Simulation summary

1. W₃Nb [P4/mmm, No. 123]: GGA-PBEsol (remark: without LO-TO splitting) highest Γ-point phonon frequency 262 cm^-1
2. Al₂GaScN₄ [P-42m, No. 111], under biaxial strain of +1.2% in the (001) plane: PW91 (remark: without LO-TO splitting) highest Γ-point phonon frequency 683 cm^-1